DFT results

Compound & Space group & Functional & Remark & ΔE$_{mix}$ vs. C2/m Ga$_2$Se$_5$ and C2/m Ga$_2$Te$_5$ [meV per atom] \\
\hline
Ga$_2$Te$_3$Se$_2$ & C2/m, No. 12 & r2SCAN+D4 & doubtful: the cell and its end members may not have kept one structure & 2.068 \\